Calculated properties

| formula | case | functional | remark | result |
|---|---|---|---|---|
| a-InGaZnO4 (low density, 4.75 g/cc) | O atom (bonded to 2 In and 1 Ga at 1.84 to 2.12 Å), defect-free, melt-quenched sample 5 | r2SCAN with semicore states | such values missed their lab check; a learned potential made the glass | NQCC C_Q for ¹⁷O 5.12 MHz |
| amorphous oxide with a metal composition of In:Ga:Zn = 2:1:3 | O atom (bonded to 2 In, 1 Ga and 1 Zn at 1.89 to 2.36 Å), defect-free, melt-quenched sample 2 | r2SCAN meta-GGA | such values missed their lab check; a learned potential made the glass | NQCC C_Q for ¹⁷O 2.74 MHz; η (EFG) 0.36 |
| amorphous In-Ga-Zn oxide (In:Ga:Zn = 1:2:1) | O atom (bonded to 1 In, 2 Ga and 1 Zn; 3.10 Å from the defect) at an O vacancy holding one H (charge +1; as H on metal; the missing O was bonded to 1 In, 2 Ga and 1 Zn; nearest metals Ga at 1.8 Å, In at 2.0 Å, Ga at 2.5 Å, Zn at 2.6 Å and Ga at 3.7 Å) | LAK on r2SCAN geometries | such values missed their lab check; a learned potential made the glass | NQCC C_Q for ¹⁷O 1.80 MHz |
| amorphous Ga2O3 | O atom (bonded to 3 Ga; 2.40 Å from the defect) at an O vacancy holding two H (charge 0; as two H on metals; the missing O was bonded to 3 Ga; nearest metals Ga at 1.6 Å, Ga at 1.8 Å, Ga at 2.7 Å, Ga at 2.8 Å and Ga at 3.4 Å) | HSE06 on r2SCAN geometries | such values missed their lab check; a learned potential made the glass | NQCC C_Q for ¹⁷O 6.12 MHz |
| amorphous In-Ga-Zn oxide (In:Ga:Zn = 1:1:4) | O atom (bonded to 2 In and 1 Zn; 3.04 Å from the defect) at an O vacancy holding one H (charge -1; as H on metal; the missing O was bonded to 1 In and 2 Zn; nearest metals Zn at 1.9 Å, Zn at 1.9 Å, In at 2.5 Å, Zn at 3.0 Å and Ga at 3.1 Å) | HSE06 on r2SCAN geometries | such values missed their lab check; a learned potential made the glass; metals trap two of the electrons, and in HSE06 such forms are almost never as stable as charge +1; includes a lasting rearrangement of the glass | NQCC C_Q for ¹⁷O 6.16 MHz |
| amorphous In-Ga oxide (In:Ga = 1:1) | O atom (bonded to 2 In and 1 Ga at 1.82 to 2.11 Å), defect-free, quenched sample 3 | HSE06 on r2SCAN geometries | such values missed their lab check; a learned potential made the glass | NQCC C_Q for ¹⁷O 6.01 MHz |
| amorphous In-Zn mixed oxide with a molar In-to-Zn ratio of 2:1 | O atom (bonded to 1 In and 3 Zn; 3.23 Å from the defect) at an O vacancy (charge 0; the missing O was bonded to 2 In and 2 Zn; nearest metals In at 1.7 Å, Zn at 2.2 Å, In at 2.4 Å, Zn at 2.6 Å and Zn at 3.3 Å) | HSE06 on r2SCAN geometries | such values missed their lab check; a learned potential made the glass | NQCC C_Q for ¹⁷O -1.72 MHz |
| amorphous In-Ga oxide (In:Ga = 3:1) | O atom (bonded to 4 In at 2.18 to 2.32 Å), defect-free, quenched sample 2 | r2SCAN meta-GGA | such values missed their lab check; a learned potential made the glass | NQCC C_Q for ¹⁷O 3.41 MHz; η (EFG) 0.00 |
| amorphous In2O3 | O atom (bonded to 4 In; 2.60 Å from the defect) at an O vacancy holding two H (charge 0; as two H on metals; the missing O was bonded to 4 In; nearest metals In at 1.8 Å, In at 2.4 Å, In at 2.5 Å, In at 3.1 Å and In at 3.7 Å) | r2SCAN meta-GGA | such values missed their lab check; a learned potential made the glass | NQCC C_Q for ¹⁷O -2.00 MHz; η (EFG) 0.84 |
| amorphous In-Ga-Zn oxide (In:Ga:Zn = 1:3:2) | O atom (bonded to 1 In, 1 Ga and 2 Zn at 1.79 to 2.41 Å), defect-free, quenched sample 5 | r2SCAN meta-GGA | such values missed their lab check; a learned potential made the glass | NQCC C_Q for ¹⁷O -3.42 MHz; η (EFG) 0.68 |
| amorphous In-Ga-Zn oxide (In:Ga:Zn = 5:1:6) | O atom (bonded to 1 Ga and 3 Zn; 2.48 Å from the defect) at an O vacancy (charge +2; the missing O was bonded to 2 In and 1 Ga; nearest metals In at 2.2 Å, Ga at 2.5 Å, Zn at 3.2 Å, Zn at 3.3 Å and In at 3.3 Å) | HSE06 on r2SCAN geometries | such values missed their lab check; a learned potential made the glass; includes a lasting rearrangement of the glass | NQCC C_Q for ¹⁷O 3.86 MHz |
| amorphous oxide with a metal composition of In:Ga:Zn = 5:1:3 | O atom (neighbours Ga at 1.84 Å (which has 4 O), Ga at 1.91 Å (3 O), In at 2.16 Å (6 O); 3.09 Å from the defect) at an O vacancy (charge 0; the missing O was bonded to 2 In, 1 Ga and 1 Zn; nearest metals Ga at 1.7 Å, Zn at 1.7 Å, In at 2.5 Å, In at 3.0 Å and Ga at 3.5 Å) | HSE06 on r2SCAN geometries | such values missed their lab check; a learned potential made the glass | NQCC C_Q for ¹⁷O 5.15 MHz; η (EFG) 0.51 |
| amorphous oxide with a metal composition of In:Ga:Zn = 1:3:6 | O atom (bonded to 2 Ga and 1 Zn; 2.74 Å from the defect) at an O vacancy (charge 0; the missing O was bonded to 1 Ga and 3 Zn; nearest metals Ga at 1.6 Å, Zn at 1.6 Å, Zn at 1.9 Å, Zn at 2.5 Å and Zn at 3.3 Å) | HSE06 on r2SCAN geometries | such values missed their lab check; a learned potential made the glass; the sign means little, as η is near 1 | NQCC C_Q for ¹⁷O 4.79 MHz |
| amorphous In-Zn mixed oxide with a molar In-to-Zn ratio of 1:3 | O atom (bonded to 1 In and 3 Zn; 3.27 Å from the defect) at an O vacancy holding two H (charge +2; as one H on metal and a hydroxyl; the missing O was bonded to 1 In and 3 Zn; nearest metals Zn at 1.9 Å, Zn at 1.9 Å, In at 2.4 Å, Zn at 2.5 Å and Zn at 3.0 Å) | HSE06 on r2SCAN geometries | such values missed their lab check; a learned potential made the glass | NQCC C_Q for ¹⁷O 3.88 MHz |
| amorphous oxide with a metal composition of In:Ga:Zn = 4:2:3 | O atom (bonded to 2 In and 1 Ga; 3.96 Å from the defect) at interstitial H (charge -1; as H on metal; nearest metals In at 1.9 Å, In at 1.9 Å, Ga at 2.8 Å, Ga at 2.9 Å and In at 3.2 Å) | HSE06 on r2SCAN geometries | such values missed their lab check; a learned potential made the glass; usually not the lowest form at this charge | NQCC C_Q for ¹⁷O 5.18 MHz |
| amorphous oxide with a metal composition of In:Ga:Zn = 3:1:2 | O atom (of a hydroxyl; neighbours In at 2.17 Å (which has 6 O), In at 2.27 Å (5 O); H at 0.966 Å; 0.97 Å from the defect) at an O vacancy holding two H (charge +2; as one H on metal and a hydroxyl; the missing O was bonded to 2 In and 1 Ga; nearest metals Ga at 1.8 Å, In at 2.2 Å, In at 2.4 Å, Ga at 3.4 Å and Zn at 3.5 Å) | r2SCAN meta-GGA | such values missed their lab check; a learned potential made the glass | NQCC C_Q for ¹⁷O -6.57 MHz; η (EFG) 0.49 |
| amorphous Ga-Zn mixed oxide with a molar Ga-to-Zn ratio of 5:1 | O atom (bonded to 3 Ga; 3.42 Å from the defect) at an O vacancy holding two H (charge +2; as one H on metal and a hydroxyl; the missing O was bonded to 2 Ga and 2 Zn; nearest metals Ga at 1.8 Å, Zn at 2.2 Å, Ga at 2.3 Å, Zn at 2.5 Å and Ga at 3.2 Å) | LAK on r2SCAN geometries | such values missed their lab check; a learned potential made the glass | NQCC C_Q for ¹⁷O 5.74 MHz |
| amorphous oxide with a metal composition of In:Ga:Zn = 2:2:1 | O atom (bonded to 1 In, 1 Ga and 2 Zn at 1.85 to 2.63 Å), defect-free, melt-quenched sample 4 | HSE06 on r2SCAN geometries | such values missed their lab check; a learned potential made the glass | NQCC C_Q for ¹⁷O -3.70 MHz |
| amorphous oxide with a metal composition of In:Ga:Zn = 10:1:1 | O atom (bonded to 2 In and 1 Zn; 2.76 Å from the defect) at an O vacancy (charge 0; the missing O was bonded to 2 In and 1 Zn; nearest metals In at 1.7 Å, In at 1.9 Å, Zn at 2.1 Å, In at 3.4 Å and In at 3.5 Å) | r2SCAN meta-GGA | such values missed their lab check; a learned potential made the glass; it may ionize in a larger cell | NQCC C_Q for ¹⁷O 4.68 MHz; η (EFG) 0.78 |
| amorphous oxide with a metal composition of In:Ga:Zn = 2:1:1 | O atom (bonded to 2 In and 1 Ga; 3.20 Å from the defect) at an O vacancy (charge +2; the missing O was bonded to 2 In and 1 Ga; nearest metals In at 2.3 Å, Ga at 2.4 Å, In at 2.4 Å, In at 2.7 Å and Ga at 3.5 Å) | r2SCAN meta-GGA | such values missed their lab check; a learned potential made the glass; includes a lasting rearrangement of the glass | NQCC C_Q for ¹⁷O 6.03 MHz; η (EFG) 0.42 |
| amorphous oxide with a metal composition of In:Ga:Zn = 1:1:2 | O atom (bonded to 1 In, 1 Ga and 1 Zn at 1.83 to 2.11 Å), defect-free, melt-quenched sample 5 | r2SCAN with semicore states | such values missed their lab check; a learned potential made the glass | NQCC C_Q for ¹⁷O 4.42 MHz |
| amorphous oxide with a metal composition of In:Ga:Zn = 1:4:1 | O atom (neighbours Ga at 1.92 Å (which has 4 O), In at 2.15 Å (5 O), Ga at 2.18 Å (5 O), In at 2.19 Å (5 O); 2.5 Å from the defect) at an O vacancy (charge +2; the missing O was bonded to 1 In and 2 Ga; nearest metals In at 2.2 Å, Ga at 2.7 Å, Ga at 2.8 Å, In at 3.3 Å and Ga at 3.5 Å) | r2SCAN meta-GGA | such values missed their lab check; a learned potential made the glass; the sign means little, as η is near 1 | NQCC C_Q for ¹⁷O -3.56 MHz; η (EFG) 0.92 |
| amorphous In-Ga-Zn oxide (In:Ga:Zn = 2:1:2) | O atom (bonded to 2 Ga and 1 Zn; 2.61 Å from the defect) at interstitial H (charge +1; as a hydroxyl; nearest metals Ga at 2.3 Å, Zn at 2.4 Å, Ga at 2.5 Å, Ga at 2.9 Å and In at 3.3 Å) | HSE06 on r2SCAN geometries | such values missed their lab check; a learned potential made the glass; includes a lasting rearrangement of the glass | NQCC C_Q for ¹⁷O 5.33 MHz |
| amorphous oxide with a metal composition of In:Ga:Zn = 3:1:1 | O atom (bonded to 2 In and 1 Ga; 2.37 Å from the defect) at interstitial H (charge -1; as H on metal; nearest metals In at 1.8 Å, Ga at 1.8 Å, In at 3.1 Å, Ga at 3.1 Å and In at 3.4 Å) | HSE06 on r2SCAN geometries | such values missed their lab check; a learned potential made the glass; usually not the lowest form at this charge | NQCC C_Q for ¹⁷O 5.88 MHz |